DD-PBE0 on HSE06 geometries predicts that Sn-site Zn neighboring a missing O atom in tetragonal rutile tin dioxide (charge +1, spin 1/2, about Cs symmetry, nucleus: Sn with 6 O at 2.02 to 2.15 Å, 2.15 Å from the atom with the most spin) (remark: the isotropic part lacks core polarization) has an a_iso(¹¹⁹Sn) of 144 MHz and an A_dip(¹¹⁹Sn) (A∥ = A_iso + 2A_dip) of 5.56 MHz.
PBEsol on HSE06 geometries gives Ga-site Sn neighboring an interstitial F atom in wurtzite gallium nitride (charge +1, spin 1/2, about C1 symmetry, nucleus: Sn with 4 N at 2.05 to 2.07 Å and 1 F at 2.23 Å, part of the defect, 4.08 Å from the atom with the most spin) (remark: the isotropic part lacks core polarization) an a_iso(¹¹⁹Sn) of 10.8 MHz and an A_dip(¹¹⁹Sn) (A∥ = A_iso + 2A_dip) of -1.43 MHz.
HSE06 gives Ga-site Sn neighboring an interstitial H atom in zinc-blende gallium arsenide (charge +1, spin 1/2, about C3v symmetry, nucleus: Sn with 4 As at 2.60 to 2.95 Å, part of the defect and with the most spin) (remark: this charge is never the stable one; the isotropic part lacks core polarization) an a_iso(¹¹⁹Sn) of -4068 MHz and an A_dip(¹¹⁹Sn) (A∥ = A_iso + 2A_dip) of -290 MHz.
r2SCAN on HSE06 geometries predicts that Sn on Hf's site next to Sn on Hf's site in monoclinic HfO2 in P21/c (charge +1, spin 1/2, about C1 symmetry, nucleus: Sn with 7 O at 2.03 to 2.36 Å, part of the defect, 2.17 Å from the atom with the most spin) (remark: the isotropic part lacks core polarization) has an a_iso(¹¹⁹Sn) of 139 MHz and an A_dip(¹¹⁹Sn) (A∥ = A_iso + 2A_dip) of 4.63 MHz.